Calculated properties

[SCAN+rVV10] TiSnZr2Te8 (space group C2/m, monoclinic) (remark: doubtful: it includes the strain energy of another functional's geometry): energy of mixing from Zr3TiTe8 and Sn3TiTe8 in the R-3m structure = 21.62 meV/atom